{"compound": "amorphous form of InGaZnO₄", "system": "O atom (bonded to 2 In, 1 Ga and 1 Zn; 3.60 Å from the defect) at interstitial H (charge +1; as a hydroxyl; nearest metals Zn at 2.3 Å, In at 2.5 Å, Zn at 2.6 Å, Ga at 2.6 Å and Zn at 2.8 Å)", "method": "r²SCAN", "remark": "not checked against measurements; a learned potential made the glass; without the cell's charged background, about 0.2 eV higher per unit of positive charge; with the core hole its sign may differ", "initial-state O 1s binding-energy shift (relative to its element's mean in the defect-free film) [eV]": 0.78, "initial-state O 1s binding-energy shift (relative to the same atom without the defect) [eV]": 0.85}